Computed values

Calculations on ScRhIn (Pnma, orthorhombic) with r2SCAN yield a reflectance at 450 nm of 55 %, a reflectance at 550 nm of 55 %, a reflectance at 633 nm of 56 % and a reflectance at 650 nm of 56 %.

Calculations on Co8IrS8 (Fm-3m) with r2SCAN yield an incompressibility of 125 GPa.

Calculations on C24H18N10O10 (P-1, triclinic) with r2SCAN+rVV10 yield a formation energy relative to the convex hull of 435 meV/atom, a cohesion energy of 5.00 eV atom⁻¹ and a crystal density of 1.67 g/cm³.

Calculations on Ni3Pt (Pmmn, orthorhombic) with HSE06 yield a calculated band gap of 0.00 eV.